{"formula": "five-coordinate site of α-AlF3(01-12)", "case": "ligand transfer F* + Al(C2H5)3 → C2H5* + AlF(C2H5)2, which hands C2H5 to a top Al atom (originally bonded to 5 F), simulation cell with a 1.92 nm² cross-section parallel to the surface", "xc": "r²SCAN+rVV10", "remark": "the product has a lower form", "ZPVE correction to ΔE_rxn (separated products relative to separated reactants) [eV]": -0.02}
{"formula": "Ge(111) with every top Ge atom bearing a single H", "case": "etch step (*Ge)GeI3 + I(g) → *Ge• + GeI4(g) (I• breaking the last Ge-Ge back bond; once the site has reacted with 2 HI), simulation cell with a 1.25 nm² cross-section parallel to the surface", "xc": "r²SCAN+rVV10", "remark": "its electronic state is in doubt; without the halogen atom's spin-orbit coupling", "ZPVE correction to ΔE_rxn (separated products relative to separated reactants) [eV]": 0.00}
{"formula": "α-quartz SiO2(0001) with 9.7 geminal silanols per nm²", "case": "etch step (*O)SiF3 + F2(g) → *OF + SiF4(g) (F2 breaking the last Si-O back bond; once the site has reacted with 1 HF), 1.44 nm² cell", "xc": "r²SCAN+rVV10", "ΔE_ZPE (separated reactants → separated products) [eV]": 0.00}
{"formula": "amorphous ZnSnO3 network", "case": "reaction Zn-O + H2 → Zn-H + H-O of one molecule with one Zn-O bond, one typical reaction site, bond length 1.99 Å, first shell of the attacked Zn: 4 O, of the leaving O: 4 Zn at 90°, 109° and 113° to the bond", "xc": "r²SCAN+rVV10", "remark": "a learned potential made the glass; other bonds change too; reducing the cations instead may be far more favourable", "ZPVE contribution to the reaction energy ΔEr (w.r.t. the gas-phase reactant and guest-free glass) [eV]": 0.25}
{"formula": "Co(0001) with 1.2 F/nm² on the terrace", "case": "etch step *Co + *F → CoF(g) (the Co is an adatom, and takes F from the terrace), simulation cell with a 0.84 nm² cross-section parallel to the surface", "xc": "r²SCAN+rVV10", "remark": "the open-shell product is less sure", "ZPE correction to the reaction energy toward the non-interacting products [eV]": -0.04}
{"formula": "Si0.5Ge0.5(100)-(2×1) surface, each dimer atom capped by one Cl", "case": "etch step Cl(g) → Cl (on its neighbour Si), with none of the surface's bonds parted (the first reaction of Cl• near the Ge-Si back bond of (*Si)2(*SiCl)GeCl), near the site: one Si atom starts bonded to Si at 2.35, Ge at 2.38, Ge at 2.40, Ge at 2.40 Å, 1.22 nm² cell", "xc": "r²SCAN+rVV10", "remark": "its electronic state is in doubt; one random arrangement of the alloy; without the halogen atom's spin-orbit coupling", "change in zero-point energy from the separated reactants to the product [eV]": 0.02}
{"formula": "a-SiO_x with x = 1.75 (simulation cell: Si40O70)", "case": "reaction Si-Si + NH3 → Si-NH2 + H-Si of one molecule with one Si-Si bond, representative site, bond length 2.31 Å, first shell of attacked Si: 3 O + 1 Si, first shell of leaving Si: 3 O + 1 Si at 104°, 112°, 113° to the bond", "xc": "r²SCAN+rVV10", "remark": "the glass is a bond-switching model", "ZPVE contribution to the reaction energy ΔEr (w.r.t. the gas-phase reactant and guest-free glass) [eV]": 0.07}